With r2SCAN+rVV10, we obtain for the reaction [C6H4FN]H* + Hf(NMe2)4 → [C6H4FN]Hf(NMe2)3* + HNMe2 (Hf(NMe2)4 = tetrakis(dimethylamido)hafnium) at a full inhibitor layer of FC6H4NH2 (bound by FC6H4NH2 + OH* → C6H5NF* + H2O; 3.3 per nm²), less one molecule per cell, on amorphous HfO$_2$ with 6.7 OH/nm² (1.19 nm² cell) (remark: not checked against measurements; one patch of a glass that a learned potential made; other bonds change too) a reaction energy (from the separated reactants to the adsorbed products) of -1.33 eV and a reaction energy (from the separated reactants to the separated products) of -0.93 eV. Calculations on the reaction MoO2Cl2 → MoO2Cl* + Cl* at a full inhibitor layer of pyridine (bound by pyridine → C5H4N* + ½ H2; 4.6 per nm²) on Mo(110) (clean surface) (1.54 nm² cell, gas at 10 Pa) with transition-state theory on optB88-vdW//r2SCAN+rVV10 (remark: not checked against measurements; the adsorbed precursor is ionized, so this holds only at about one per cell; with estimated vibrations) yield a log10 of the rate constant of the reaction from the adsorbed state in s⁻¹ (400 °C) of 4.1. With transition-state theory on optB88-vdW//r2SCAN+rVV10, we obtain for tetrakis(dimethylamido)hafnium adsorbed on a full inhibitor layer of phenol (bound by phenol → C6H5O* + ½ H2; 2.7 per nm²) on W(110) (clean surface) (1.48 nm² cell, gas at 10 Pa) (remark: not checked against measurements; with estimated vibrations) a log10 of the equilibrium fractional coverage by the intact molecule, ignoring reactions (250 °C) of -4.7. With transition-state theory on optB88-vdW//r2SCAN+rVV10, we obtain for (benzene)(1,3-cyclohexadiene)ruthenium adsorbed on Cu(111) (clean surface) (0.88 nm² cell) (remark: not checked against measurements) a Arrhenius activation energy of molecular desorption (250 °C) of 0.71 eV, a log10 of the rate constant of molecular desorption in s⁻¹ (150 °C) of 8.6, a log10 of the rate constant of molecular desorption in s⁻¹ (250 °C) of 10.2, a log10 of the rate constant of molecular desorption in s⁻¹ (350 °C) of 11.3 and a log10 of the rate constant of molecular desorption in s⁻¹ (450 °C) of 12.0. With transition-state theory on rev-vdW-DF2//r2SCAN+rVV10, we obtain for RuO4 adsorbed on a full inhibitor layer of diethyl sulfide (bound by Et2S → C2H5S* + C2H5*; 2.5 per nm²), less one molecule per cell, on Ru(0001) (clean surface) (1.57 nm² cell, gas at 10 Pa) (remark: not checked against measurements; a structure isn't fully relaxed; with estimated vibrations) a log10 of the equilibrium fractional coverage by the intact molecule, ignoring reactions (250 °C) of 0.0. With transition-state theory on r2SCAN+rVV10, we obtain for MoCl5 adsorbed on a full inhibitor layer of 1,3-diisopropylimidazol-2-ylidene (bound by IiPr → C9H15N2* + ½ H2; 1.7 per nm²), less one molecule per cell, on bare TiN(100) surface (1.78 nm² cell) (remark: not checked against measurements; its electronic state is in doubt; with estimated vibrations) a Arrhenius activation energy of molecular desorption (400 °C) of 6.63 eV, a log10 of the prefactor of molecular desorption in s⁻¹ (400 °C) of 19.3, a log10 of the rate constant of molecular desorption in s⁻¹ (250 °C) of -44.6, a log10 of the rate constant of molecular desorption in s⁻¹ (400 °C) of -30.4 and a log10 of the rate constant of molecular desorption in s⁻¹ (550 °C) of -21.3. Calculations on the reaction C2H3O2* + H2O → AcOH + OH* at a full inhibitor layer of acetic acid (bound by AcOH + OH* → C2H3O2* + H2O; 3.8 per nm²) on disordered RuO2 layer on Ru(0001), with 3.8 OH per nm² (a model of ruthenium's native oxide) (1.57 nm² cell) with r2SCAN+rVV10 (remark: this method missed its lab check on layers' densities and losses; its electronic state is in doubt; one patch of a glass that a learned potential made; other bonds change too) yield an activation barrier (from the adsorbed state) of 1.61 eV and a transition-state energy (relative to the separated reactants) of 0.27 eV. With transition-state theory on ωB97M-V//r2SCAN+rVV10, we obtain for the reaction Ru(tmm)(CO)3 → Ru(tmm)(CO)2* + CO (Ru(tmm)(CO)3 = tricarbonyl(trimethylenemethane)ruthenium) at a full inhibitor layer of 1,3-diisopropylimidazol-2-ylidene (bound by IiPr + H* → C9H17N2*; 0.7 per nm²) on amorphous SiO$_2$ with 4.1 OH/nm² (1.45 nm² cell, gas at 10 Pa) (remark: not checked against measurements; an unconfirmed saddle; one patch of a glass that a learned potential made; the slab has a lower form; with estimated vibrations) a log10 of the net rate per site in s⁻¹, ignoring competing reactions (150 °C) of -14.2, a log10 of the net rate per site in s⁻¹, ignoring competing reactions (250 °C) of -11.9 and a log10 of the net rate per site in s⁻¹, ignoring competing reactions (350 °C) of -10.2. With r2SCAN+rVV10, we obtain for the reaction CCTBA → Co2(CO)5(C6H10)* + CO (CCTBA = dicobalt hexacarbonyl tert-butylacetylene) on a-Si$_3$N$_4$ slab terminated by NH$_2$ (4.3 nm⁻²) and NH (4.3 nm⁻²) (1.16 nm² cell) (remark: not checked against measurements; its edge-sharing tetrahedra may be unusually reactive; one patch of a glass that a learned potential made; the reference surface relaxed to a lower form; the slab has a lower form) a reaction energy (from the separated reactants to the adsorbed products) of -0.14 eV, a reaction energy (from the separated reactants to the separated products) of 0.10 eV and a desorption energy of the gaseous product of 0.25 eV.